Crystal	Space group	Case	Method	Electron affinity [eV]
In2Al3P4Sb(11-20) surface	R3m	4.1-Å-thick slab	DFT-LDA	3.67